Simulation summary

SnSSe, two-dimensional (2D) nanosheet, uniaxially strained by -2.4% along a shortest lattice vector; HSE06@PBE; calculated minimum direct band gap: 2.154 eV
ordered CsSn2Cl2.5Br2.5 in Cm, no. 8, -2.4% [100] uniaxial strain; GGA-PBE; calculated minimum direct band gap: 2.952 eV
Mo3ReS8 in Imm2, no. 44, +1.5% [100] uniaxial strain; rev-vdW-DF2; calculated Eg: 0.00 eV
La2Zn3Sb4 in P-43m, at 1 GPa; GGA-PBE; calculated minimum direct band gap: 0.630 eV
VAu4 in I4/m, no. 87, -2.4% (110) biaxial strain; GGA-PBEsol; magnetization M: 0.38 Bohr magnetons per atom; vs lab value: unstrained VAu4 (I4/m): saturation moment per atom 0.2 μB (approximate, one of several experimental values)
Ba2TiSnO6 in Amm2, no. 38; PBEsol+U; electron effective mass m*: 0.32 mₑ
tantalum mononitride in P-6m2, no. 187, keeping the WN lattice; SCAN; calculated Eg: 0.00 eV; vs lab value: unstrained TaN (ε, hexagonal B35): band gap 0 eV (a metal, no gap)
wurtzite aluminum antimonide in P63mc, no. 186, +0.75% (0001) biaxial strain; CHGNet 0.3.0+D3(BJ) (machine-learned potential); elastic strain energy: 0.519 meV atom⁻¹; average in-plane stress (tensile positive): 0.379 GPa
Rb2CdSe2O6 in R-3m; GGA-PBEsol; lowest optical phonon frequency at Γ (imaginary shown as negative): 51.00 cm^-1; one-third of the trace of the high-frequency dielectric tensor: 3.292; static refractive index n(0) averaged over directions: 1.815; optical birefringence (extraordinary minus ordinary): -0.193
ordered HgS0.8Se0.2 in R3m, no. 160; GGA-PBEsol; average volume per atom: 26.2 Å3/atom
ScGe2SbTe5 in P3m1, no. 156, at p = 2 GPa; HSE (remark: doubtful: the step to a band edge, which was taken from another method's bands, may not hold here); calculated Eg: 0.48 eV
LaBi2FeO6 in R3; HSE; magnetization M: 0.50 Bohr magnetons per atom